Calculated properties

At the HISS level, substitutional F at the O site in a-InGaZnO with In:Ga:Zn = 3:2:1 (O site originally coordinated by Ga (2.00 Å) and three In (2.15, 2.17, 2.23 Å), E$_{F}$ at the CBM, referenced to ½F$_{2}$ and ½O$_{2}$) (remark: a learned potential made the glass; not checked against measurements; one site in one model; includes a lasting rearrangement of the glass) shows an energy required to form the defect in charge state -1 of -0.01 eV. According to r2SCAN+rVV10, a surface Rh atom (bonded to H and 9 Rh, and to C of the adsorbate; level with the adsorbate-free surface's top heavy atom; one of 2 alike) beside reacted GaEt3 (split into C2H5Ga (on Rh) and 2 × C2H5 (on Rh)) on bare Rh(111) (coverage 1.01 per nm²) (remark: other products may be lower) has a Rh–H bond length of 1.88 angstrom, a shortest Rh–Rh bond length of 2.63 angstrom, a d$_{max}$(Rh–Rh) of 2.72 angstrom and a d(Rh–C_ads) of 2.41 angstrom.